Computed values

| formula | symmetry | case | functional | remark | result |
|---|---|---|---|---|---|
| CdCuOS | P4/nmm | +1.5% biaxial strain in the (100) plane | r2SCAN+SOC | - | average volume per atom 17 Å3/atom |
| SrO | P63/mmc | started as P63/mmc | N12 | - | relative energy (rocksalt phase = 0) 52.82 meV/atom |
| I4 Mg1 V1 | R-3m, rhombohedral | - | r2SCAN+D3(BJ) | - | average volume per atom 33 Å3/atom |
| ordered CsK1.5Na0.5H2F | C2, monoclinic | - | r²SCAN | - | ΔHf -1.1 eV per atom |
| Ir2 Pt1 Ti3 | P4/mmm, tetragonal | - | mBEEF | - | average volume per atom 15 Å3/atom |
| Cs4Au2SbP | Amm2 | - | rMS-RPBEl | - | ΔHf -0.5 eV per atom |
| tetrarooseveltite (bismuth arsenate) | - | - | AK13 | - | calculated minimum direct energy gap 4.031 eV |
| Cl2 Hg1 S2 Sb2 | C2/m, monoclinic | - | PBEsol | - | conduction-band effective mass 0.21 m0 |
| Be2 Cu1 Ga1 S4 | I-42m, tetragonal | - | PBEsol+D3 | - | conduction-band effective mass 0.42 m0 |
| Be1 O4 Zn3 | I-42m, tetragonal | at 5 gigapascals | HSE06 | without LO-TO splitting | highest phonon wavenumber at q = 0 (without LO–TO splitting) 703 cm^-1 |
| Ir1 Ni1 Pt1 Ta1 | Pmmm, orthorhombic | - | PBEsol | - | incompressibility 295 GPa |
| α-magnesium chloride | R-3m, rhombohedral | strained +5.4% in shear between [1-100] and [11-20] | PBEsol+D3(BJ) | - | wavenumber of the lowest-lying optical phonon at the Brillouin zone centre (negative if imaginary) 158.8 cm^-1 |
| ordered Ga1.5Al0.5PN | Pmm2, orthorhombic | - | mBEEF | doubtful: it includes the strain energy of another functional's geometry | ΔE_mix vs. Pmm2 Ga3AlN4 and Pmm2 Ga3AlP4 269.9 meV/atom |
| Cu4 K1 P3 | R-3m, rhombohedral | - | HSE03 | - | calculated band gap 0.0 eV |
| Hf2GeS4Se2 | Cm | on the lattice of Hf2ZrS4Se2 | r2SCAN+rVV10 | - | calculated minimum direct energy gap 0.767 eV |
| Ni3 Pt1 | R-3m, rhombohedral | - | HSE06 | - | ΔHf -0.2 eV per atom |